DFT results

Task: estimate the PET-OMat-S (machine-learned potential) result for HfTa2Nb2N5 (Amm2, no. 38).
Answer: highest zone-centre vibration of the computed cell 638.8 cm⁻¹ and energy relative to the I4mm order with 40% unlike pairs 10.85 meV/atom

Q: What does HSE06@PBE give for a sheet of WMoTe4 (+1.5% uniaxial strain in its plane, at right angles to a shortest lattice vector)?
A: The ionization potential is 4.89 eV.

Q: What does PBE0@PBE give for TaNbO5 (P2_1/m, no. 11) (-1.5% biaxial strain in the (001) plane)?
A: The calculated band gap is 4.58 eV.

Task: estimate the GGA-PBE result for TiNbCo4 (F-43m, no. 216).
Answer: net moment 0.22 μB per atom